Simulation summary

## BiSbS₃ (#5), +2.4% (100) biaxial strain
DFT (r2SCAN) results
directional harmonic mean hole mass ⟨1/mh*⟩⁻¹: 1.093 mₑ

## Hf₂ZrSiO₈ (#25)
DFT-PBE results
directional harmonic mean hole mass ⟨1/mh*⟩⁻¹: 1.461 mₑ

## MgCd2HgS4 (P1), P1 order with 67% unlike pairs
DFT-PBEsol results
directional harmonic mean hole mass ⟨1/mh*⟩⁻¹: 0.384 mₑ
relative energy E_rel (reference: Cm ordering): -0.498 meV atom⁻¹

## In2Si2O7 (C2/m), +2% biaxial strain in the (001) plane, other dimensions held
DFT-PBEsol results
remark: doubtful
directional harmonic mean hole mass ⟨1/mh*⟩⁻¹: 5.715 mₑ

## Pb₂MgBr₆ (#164)
WC results
directional harmonic mean hole mass ⟨1/mh*⟩⁻¹: 1.357 mₑ

## double perovskite Cs₂AgAsCl₆ (#225)
DFT-PBE results
directional harmonic mean hole mass ⟨1/mh*⟩⁻¹: 0.447 mₑ
modulus of rigidity (Hill average): 9.27 GPa
polycrystalline Young's modulus (Hill): 24.79 GPa
second-order elastic constant C11: 35.62 GPa
second-order elastic constant C12: 20.35 GPa

## Sr₂GaSbO₆ (#225)
DFT-PBEsol results
remark: doubtful
directional harmonic mean hole mass ⟨1/mh*⟩⁻¹: 0.955 mₑ

## Cs₂LiInCl₆ (#123), +0.8% (001) biaxial strain
DFT-PBEsol results
directional harmonic mean hole mass ⟨1/mh*⟩⁻¹: 1.800 mₑ
E(ε) − E(0): 0.454 meV atom⁻¹
average of the two in-plane principal stresses (tension taken as positive): 0.472 GPa

## ordered Sn₀.₇₅Si₀.₂₅O₂ (#148), +2.4% (0001) biaxial strain
DFT-PBEsol results
remark: doubtful
directional harmonic mean hole mass ⟨1/mh*⟩⁻¹: 2.119 mₑ

## Li₂HfWO₆ (#146), same cell size and shape as Li₂TiWO₆
mBJ results
remark: doubtful
directional harmonic mean hole mass ⟨1/mh*⟩⁻¹: 2.683 mₑ

## MgSn₂O₃, freestanding sheet, εxx = +4%, other strain components zero, x ∥ shortest lattice vector
DFT-PBE results
remark: doubtful
directional harmonic mean hole mass ⟨1/mh*⟩⁻¹: 6.186 mₑ

## GeTiO₄ (#173), same cell size and shape as GeSiO₄
DFT-PBE results
directional harmonic mean hole mass ⟨1/mh*⟩⁻¹: 2.549 mₑ